Simulation summary

a pair of neutral Li and Ar atoms in vacuum (lowest electronic state found, relative to the separate atoms) was studied in scalar-relativistic CCSD(T) (remark: not checked against measurements), where its energy relative to the separated atoms at R = 0.25 Å equals 910.5 eV, its energy relative to the separated atoms at R = 0.3 Å equals 632.6 eV, its energy relative to the separated atoms at R = 0.35 Å equals 448.9 eV, its energy relative to the separated atoms at R = 0.4 Å equals 324.7 eV, its energy relative to the separated atoms at R = 0.45 Å equals 239.8 eV and its energy relative to the separated atoms at R = 0.5 Å equals 181.1 eV.